Simulation summary

BaCoS2O8 in C2/m was studied in LDA+U (remark: doubtful), where its hole mass (harmonic mean over directions) equals 3.519 m_e.